Simulation summary

We ran rev-vdW-DF2//r²SCAN+rVV10 on the reaction H2O(g) → OH* + H* (dissociative adsorption; OH goes to the In atom and H to the As atom) at a threefold atom at the trench's edge and the dimer atom that it bears (bare In and bare As) on clean InAs(001) with the β2(2×4) reconstruction (2.96 nm² surface cell) (remark: not checked against measurements) and found that its ΔE$_{ads}$ before reaction (negative if bound) is -0.62 eV and its reaction energy from separated reactants to product is 0.00 eV.
We ran DFT-PBEsol on the band of the O-H stretch of hydrogen-bonded OH bonded to Si (one mode per cell) at the reacting site after the step O-H* + Hf(MeCp)2Me(OMe) → O-Hf(MeCp)Me(OMe)* + MeCpH on α-cristobalite SiO$_{2}$(101) slab bearing 4.9 single silanols (≡Si-OH) per square nanometer of surface (cell area 1.6 nm²) (remark: the product may have lower forms) and found that its average length of the stretching bonds is 1.010 Å.
When interstitial Cl in NbN (space group P-6m2) (most stable site, Cl takes a site of N and pushes that atom out, Cl next to 6 Nb and 9 N, host N displaced off the lattice sites, Cl taken from HCl with release of H2) is calculated with r²SCAN+rVV10 on rescaled r²SCAN geometries (remark: not checked against measurements; the small cell strains the interstitial, raising its energy), the energy of solution ΔE$_{sol}$ (ZPE not included) is 8.93 eV and the energy of solution corrected for zero-point vibrations using r2SCAN frequencies is 8.96 eV.
We ran DFT-r2SCAN on a nearest-neighbor Sc$_\text{Hf}$–Cu$_\text{i}$ pair in baddeleyite-type hafnium oxide (charge state -2) and found that its O Bader charge (one atom, 3.1 Å from the defect center) is -1.35 e, its q$_{Bader}$(O) at 3.2 Å from the defect centre (mean of 2 atoms, lower-valued of 2 distinct sets there) is -1.33 e, its Bader charge on a single O atom at 3.2 Å from the defect centre, the higher of 2 distinct values there is -1.30 e, its Hf Bader charge (one atom, 3.3 Å from the defect center) is 2.61 e, its Hf Bader charge (one atom, 3.6 Å from the defect center) is 2.46 e and its O Bader charge (one atom, 3.6 Å from the defect center) is -1.35 e.
We ran DFT-PBEsol on Be/Sn co-doped zinc-blende AlN (16.7% Be and 16.7% Sn, as fractions of cation sites) (stress-free, Al$_{32}$Be$_{8}$Sn$_{8}$N$_{48}$ SQS supercell, one configuration) (remark: not checked against measurements) and found that its lattice constant a is 4.406 Å.
We ran r²SCAN+rVV10 on Si-alloyed polar Pca2₁ Hf$_{0.75}$Zr$_{0.25}$O$_{2}$ with Si on 6.25% of cation sites (fully relaxed, one Hf$_{23}$Zr$_{7}$Si$_{2}$O$_{64}$ special quasirandom structure (SQS), single-domain, x_1 along the long axis and x_3 along P, with P referenced to fluorite) (remark: not checked against measurements; uncertain, as one strain is very soft) and found that its piezoelectric tensor component d$_{33}$ is -3.8 pm/V, its piezoelectric tensor component d$_{31}$ is -7.1 pm/V, its piezoelectric tensor component d$_{32}$ is -0.6 pm/V, its piezoelectric tensor component d$_{15}$ is -12.5 pm/V and its piezoelectric tensor component d$_{24}$ is 9.0 pm/V.
When Ru(CH3C(CH2)CH3)Cl(CO)3 adsorbed on Al/Ru-terminated RuAl(110) is calculated with rev-vdW-DF2 (remark: a ligand is bound by another atom than usual), the q$_{Bader}$(ads) is -2.27 e, the work function change upon adsorption at one adsorbate per 1.77 nm² is -0.30 eV and the highest harmonic wavenumber of the adsorbate is 3119 cm-1.
We ran B2GP-PLYP-D3(BJ)//ωB97X-D3(BJ) on the gas-phase dissociative electron attachment e⁻ + As(NH2)(OtBu)2 → As(OtBu)2⁻ + NH2 (remark: not checked against measurements) and found that its reaction threshold energy from thermochemistry at 0 K is 2.09 eV.
When an S atom (in SH; bonded to H, and to Si of the surface) of reacted H2S (split into SH (on Si) and H (on C)) on clean 4H-SiC (11$\bar{2}$0) (surface concentration Γ = 0.93 nm⁻²) is calculated with HSE06 ΔSCF on r²SCAN+rVV10 geometries (remark: not checked against measurements; other products may be lower), the ΔE$_{B}$(S 2p3/2) relative to S bound to 2 H in H$_{2}$S(g) is -3.09 eV.
We ran B3LYP-D4/C-PCM on the second transition state in the aqueous cleavage of the Si-C bond of SiF3-CH2SiH3 (a cluster model of SiC or SiCO) by H3PO4 (3 further explicit waters, etchant at 1 mol/L, associative path; at this point: Si-C breaks and H transfer) and found that its r(Si–C_leaving) is 2.038 Å and its imag. freq. (abs. value) is 1223 cm-1.
We ran HISS on the point defect As$_\text{N}$ in wurtzite aluminum nitride (net spin moment: 2 μB for charge +2, 1 μB for charge +1) (remark: the spin is unsure; such values missed their lab check) and found that its emission FWHM at 0 K for electron capture in charge state +2 is 0.53 eV.
When gaseous SiCl2(NMe2) (name: dichloro(dimethylamido)silicon) is calculated with binary-encounter-Bethe (BEB) theory on G0W0 levels//ωB97X-D3(BJ) (remark: not checked against measurements), the total cross section for ionization by electron impact at 70 eV is 18.3 Å², the total cross section for ionization by electron impact at 100 eV is 17.5 Å², the total cross section for ionization by electron impact at 200 eV is 13.6 Å², the total cross section for ionization by electron impact at 500 eV is 7.79 Å² and the total cross section for ionization by electron impact at 1000 eV is 4.68 Å².
When a C atom (in C3H9Si; bonded to 3 H and Si; one of 3 alike) of reacted SiMe3Cl (split into C3H10OSi (with OH from the slab, with no bond to the surface) and Cl (on Ga)) on GaN(10$\bar{1}$0) with one OH adsorbed at each top-layer Ga site and one H at each top-layer N site (surface concentration Γ = 1.01 nm⁻²) is calculated with r²SCAN+rVV10 (remark: other products may be lower), the bond distance R(C–H) is 1.09 Å, the bond distance R(C–Si) is 1.86 Å and the vertical position with respect to the top non-H surface atom prior to adsorption is 2.8 Å.
When the gas-phase insertion TaH3Cp2 + SiH2 → TaH2(SiH3)Cp2 is calculated with transition-state theory with Eckart tunneling on PBE0-D3(BJ)//ωB97X-D3(BJ) (remark: the same calculation in ωB97M-V missed its lab check on rates; in ωB97M-V at 300 °C it's limited by collisions, so only an upper bound; overstated, as the saddle lies below the reactants; may be far slower at low pressure), the log10 of the high-pressure-limit rate constant (cm³ molecule⁻¹ s⁻¹) at 100 °C is -9.4, the log10 of the high-pressure-limit rate constant (cm³ molecule⁻¹ s⁻¹) at 200 °C is -9.3, the log10 of the high-pressure-limit rate constant (cm³ molecule⁻¹ s⁻¹) at 300 °C is -9.3 and the log10 of the high-pressure-limit rate constant (cm³ molecule⁻¹ s⁻¹) at 400 °C is -9.2.
We ran DFT-r2SCAN on B-for-W substitution in amorphous WSi$_{2}$ (mean value over the sites sampled) (remark: not checked against measurements; a learned potential made the glass; some hops differ from the host atom's; only 1 site gave a value; sites were chosen for an easy hop of the host's atom) and found that its solute–vacancy binding energy for an adjacent W vacancy (positive = attraction) is 0.41 eV and its Q − Q$_{self}$ for the vacancy hop, with W as the self-diffusing atom (barrier difference less binding) is -0.77 eV.
When a nearest-neighbor In$_\text{Si}$–Te$_\text{Si}$ pair in silicon-I (charge-state-specific ground-state geometry) is calculated with DD-r²SCAN, the P$_{min}$ (q = 0), lowest principal value of the elastic dipole tensor P$_{ij}$ (P > 0 for expansion) is 9.6 eV, the intermediate principal elastic dipole component, charge 0 (sign convention: positive = expansive) is 16.2 eV and the elastic dipole tensor, max. principal value (q = 0, > 0 for expansion) is 16.2 eV.
When Na migration by the interstitial mechanism in RhSi (space group Pnma) (axes b < a < c) is calculated with DFT-r2SCAN (remark: not checked against measurements), the energy barrier for migration parallel to [010] is 1.16 eV, the migration barrier within the (100) plane is 1.36 eV, the activation energy for migration in three dimensions is 1.44 eV, the highest saddle-point energy along the Na diffusion path relative to bulk Na is 5.55 eV, the energy cost of the true interstitial over the most stable form, where it replaces a host atom on its site is 0.15 eV and the diffusion barrier between interstitial sites, excluding paths that rest on a host atom's site is 1.22 eV.
When C adatom over second-layer C, dangling bond backed by three Si, near the SiO$_{2}$ interface on polar 4H-SiC (0.5 Å into the amorphous SiO2 from interface 1, the Si face, (0001), of 4H-SiC against SiO2, total charge 0, reaction: C• + HF → C-F + H) is calculated with HISS (remark: one path at one site in one model; a route with other bond changes is lower; the released atom ends up bonded, not free; an end point may not be fully relaxed; more than one step, with one saddle converged; not checked against measurements), the transition-state energy relative to the isolated neutral dangling bond and gas-phase HF is 1.58 eV.
We ran DFT-HSE06 on Zn on Ga's site next to a vacancy of As in zinc-blende GaAs (space group F-43m) (net spin 0 μB at charge 0 and 1 μB at charge -1, in a metastable form at charge 0) (remark: one charge is never the lowest (negative U); other motions may carry the capture; one vibration describes it poorly; such barriers missed their lab check, and real ones can be far lower) and found that its activation barrier for capture of a hole at charge -1, Marcus model is 0.24 eV.
When CO* on clean W$_{2}$N(001) (tetragonal, β-Mo$_{2}$N prototype) (molecular adsorption, coverage 0.68 nm⁻²) is calculated with vdW-DF2 (remark: the same calculation in r2SCAN+rVV10 missed its lab check; the surface is metastable, as it has a lower form), the adsorption energy E$_{ads}$ (negative = exothermic) is -1.72 eV.
When a neutral N atom on Si's site in Si(110)-Cl surface (1.25 nm² surface cell) is calculated with RPBE//r²SCAN+rVV10 (remark: r2SCAN+rVV10 missed its lab check; includes a rearrangement of the surface; includes the strain of a crowded layer), the E$_{seg}$(6→2), negative = favourable is -0.61 eV, the E$_{seg}$(6→3), negative = favourable is -0.10 eV and the E$_{seg}$(6→4), negative = favourable is -0.05 eV.
We ran DFT-r2SCAN on Mo_Al at the (112)[1$\bar{1}$0] symmetric tilt grain boundary in θ-CuAl$_{2}$ (Al-site substitution at the site of greatest compression, GB area per solute 0.83 nm²) (remark: not checked against measurements) and found that its ΔE$_{seg}$ from a substitutional site in bulk CuAl$_{2}$ (negative = attractive) is 0.11 eV.
We ran r²SCAN molecular dynamics on a recoiling P atom in GaP (space group F-43m) (bonded to 4 Ga, 144-atom cell at 0 K, kicked along [0.17 -1 0.01], 48° from pointing at a bonded neighbour, on a line that passes 1.6 Å from the Ga atom 4.2 Å ahead, one trajectory after a recoil of 17.2 eV) and found that its PKA kinetic energy at t = 38.73 fs is 3.97 eV, its PKA kinetic energy at t = 57.15 fs is 2.80 eV, its PKA kinetic energy at t = 88.67 fs is 1.36 eV, its PKA kinetic energy at t = 130.3 fs is 1.32 eV, its PKA kinetic energy at t = 197.57 fs is 0.42 eV and its PKA kinetic energy at t = 288.86 fs is 0.34 eV.
We ran transition-state theory with Eckart tunneling on PBE0-D3(BJ)//ωB97X-D3(BJ) on Al(CH$_{3}$)$_{2}$Cl + HBr → Al(CH$_{3}$)$_{2}$Br + HCl (gas-phase protonolysis) (remark: the same calculation in ωB97M-V missed its lab check on rates; overstated, as the saddle lies below the reactants) and found that its log10 of the high-pressure-limit rate constant (cm³ molecule⁻¹ s⁻¹) at 100 °C is -10.4, its log10 of the high-pressure-limit rate constant (cm³ molecule⁻¹ s⁻¹) at 200 °C is -11.0, its log10 of the high-pressure-limit rate constant (cm³ molecule⁻¹ s⁻¹) at 300 °C is -11.3 and its log10 of the high-pressure-limit rate constant (cm³ molecule⁻¹ s⁻¹) at 400 °C is -11.5.